AgZnGa intermetallic [F-43m, cubic]
functional: DFT (r2SCAN)
bulk modulus: 75 GPa

Zn2ScSbO6 [R3, rhombohedral], (10-14)-oriented surface
functional: DFT (r2SCAN)
remark: may be polar
surface energy: 1.73 J/m²